Computed values

Ac₂Cs₃NpSe₆ [C2/m, monoclinic]
functional: r2SCAN+rVV10
number of electrons in occupied 5p states per Cs atom: 6.0
DOS-weighted average of E − E_VBM over occupied Cs 5p states: -9.03 eV
number of electrons in occupied 6d states per Ac atom: 1.8
number of electrons in occupied 5f states per Ac atom: 0.4
DOS-weighted average of E − E_VBM over occupied Ac 5f states: -2.13 eV
number of electrons in occupied 6d states per Np atom: 1.8